Calculated properties

| Formula | Method | Remark | Static εr |
|---|---|---|---|
| wurtzite SnC | PBEsol | doubtful | 13.6 |